Calculated properties

Na3CoO2 [P4_2/mnm], Mg_Na (11-fold site), 1 in 24 | r2SCAN | total spin magnetic moment of the cell: 17 μ_B | maximum local spin moment: 1.822 μ_B
UCd2O5 [C2/c], U_i^0, 32-atom cell | r2SCAN | total spin magnetic moment of the cell: 6.001 μ_B | maximum local spin moment: 1.635 μ_B
InCrS3, Sb_S (next to 1 Cr and 2 In) in a sheet, 1 in 12 | MS0 (remark: doubtful: the moment doesn't fit the electron count, so bands are partly filled on this k-mesh) | total spin magnetic moment of the cell: 12.33 μ_B | maximum local spin moment: 3.098 μ_B
CuAsO4 [I-4], H_i^0, 24-atom cell | PBEsol | total spin magnetic moment of the cell: 1 μ_B | maximum local spin moment: 0.492 μ_B
Zr3Ni4Bi2Sb2 [Fmm2], vanadium substitutional on zirconium (site 2 of 2), 1 in 9 | r2SCAN | total spin magnetic moment of the cell: 1 μ_B | maximum local spin moment: 1.493 μ_B
AgCu2PS4 [Pmn21], Ir substituting for Ag, 1 in 4 | LDA | total spin magnetic moment of the cell: 1.987 μ_B | maximum local spin moment: 0.782 μ_B
trirutile-type nickel tantalate, Ag_Ta, 12.5% Ag | r2SCAN+rVV10 | total spin magnetic moment of the cell: 7.973 μ_B | maximum local spin moment: 1.722 μ_B
HfTiO4 [P21], neutral Hf vacancy, 24-atom cell | PBEsol | total spin magnetic moment of the cell: 2 μ_B | maximum local spin moment: 0.583 μ_B